Computed values

[r²SCAN+SOC] L12 Rh3Nb, (111)-oriented surface, slab thickness = 11.1 Å: density of states within about 0.2 eV of the Fermi level = 0.847 states/eV per atom
[GFN1-xTB (tight binding)] Ge6Si5C [No. 6], neutral Si-site vacancy (V(Si)) (site 1 of 5), 72-atom supercell (remark: doubtful: a label or description may not fit the structure that was computed): density of states within about 0.4 eV of the Fermi level = 0.204 states/eV per atom
[GGA-PBEsol] Cu2Ti3O [No. 213], (001)-oriented surface, slab thickness = 8.3 Å: surface energy = 2.30 J/m²
[GGA-PBEsol] MgCdHgTe3 [Cm], (010) surface, 9.2 Å film: ionization potential = 5.35 eV
[AM05] Pt2CoZr [No. 139], (100)-oriented surface, slab thickness = 5.8 Å: density of states within about 0.2 eV of the Fermi level = 1.367 states/eV per atom, spin polarisation near the Fermi level = -38.39 %, largest spin moment on one atom = 1.808 μB
[TM] Zr6CN2 [No. 162]: density of states within about 0.4 eV of the Fermi level = 0.808 states/eV per atom
[GGA-PBEsol] Ga3PdMg2 [No. 194], (10-10)-oriented surface, slab thickness = 4.5 Å (remark: doubtful): density of states within about 0.2 eV of the Fermi level = 0.499 states/eV per atom
[WC] LaRbS2 [No. 166], (11-20)-oriented surface, slab thickness = 8.5 Å: surface energy = 0.69 J/m²